Compound & Case & Functional & Remark & Core-level Ga 2p3/2 binding energy (from the vacuum level of the adsorbate-free surface, calibrated to one measured line) [eV] \\
\hline
clean (10-10) surface of GaN & surface Ga atom (bonded to 3 N, and to Cl of the adsorbate; 0.1 Å above the adsorbate-free surface's top heavy atom) beside reacted Cl2 (split into Cl (on N) and Cl (on Ga)), coverage 1.01 per nm² & r2SCAN ΔSCF on r2SCAN+rVV10 geometries & its lab check passed, but had no case like this; its calibration, in a metal, may not carry over; other products may be lower & 1122.30 \\